Calculated properties

V_N near the Si4O5N2/Si(001) interface, 0.4 Å into the amorphous Si4O5N2 from interface 1, at a site bonded to 3 Si; HISS (remark: one site in one model; the defect moves or rebonds away from this site; the same calculation in HSE06 missed its lab check); trap energy E_T − E_V for the +1/0 transition, referenced to the Si valence band: 1.27 eV
SiO2 on Si(001) (model 4), Si dangling bond (backed by three Si, a centre of the Pb family) near the interface, 1.3 Å into the Si from interface 1; HISS (remark: one site in one model; the same calculation in HSE06 failed its lab check); trap energy E_T − E_V for the 0/-1 transition, referenced to the Si valence band: 1.34 eV
near-interface N dangling bond back-bonded to two Si for Si3N4 on Si(111), 3.1 Å into the amorphous Si3N4 from interface 2; TASK (remark: one site in one model; one charge is only metastable; the same calculation in HSE06 missed its lab check); trap energy E_T − E_V for the 0/-1 transition, referenced to the Si valence band: -1.00 eV
an O vacancy near the interface of HfO2/SiO2 on Si(110), 2.9 Å into the amorphous HfO2 from interface 2, the first interface of SiO2 with HfO2, at a site bonded to 4 Hf; HISS (remark: one site in one model; one charge is only metastable; the glass itself may hold the carrier; the defect moves or rebonds away from this site; a nearby site is lower; a lower state of another sort isn't counted; a lower structure may be missing; the same calculation in HSE06 missed its lab check); trap energy E_T − E_V for the +2/0 transition, referenced to the Si valence band: 2.30 eV
near-interface H interstitial in HfO2/Si(001), 7.9 Å into the Si from interface 2, the lower (001) face of Si against HfO2, bonded to 2 Si at charge +1, bonded to 1 Si at charge -1; TASK (remark: one site in one model; its depth differs with its charge; the same calculation in HSE06 missed its lab check); trap energy E_T − E_V for the +1/-1 transition, referenced to the Si valence band: 0.65 eV
Si2N2O on Si(001), Si dangling bond (backed by three Si, a centre of the Pb family) near the interface, 0.9 Å into the Si from interface 1; hybrid DFT (HSE06) (remark: one site in one model; this method failed its lab check); trap energy E_T − E_V for the +1/0 transition, referenced to the Si valence band: 0.13 eV; depth of the (+1/0) transition level below the Si conduction band edge: 1.00 eV; (+1/0) charge transition level above the VBM of amorphous Si2N2O: 1.63 eV; E_C − E_t (+1/0, a-Si2N2O): 3.38 eV; trap energy E_T − E_V for the 0/-1 transition, referenced to the Si valence band: 1.10 eV; depth of the (0/-1) transition level below the Si conduction band edge: 0.02 eV
N on Si's site near the interface of Al2O3 on Si(001), 3.5 Å into the Si from interface 1, the upper (001) face of Si against Al2O3; TASK (remark: one site in one model; the same calculation in HSE06 missed its lab check); trap energy E_T − E_V for the 0/-1 transition, referenced to the Si valence band: 0.81 eV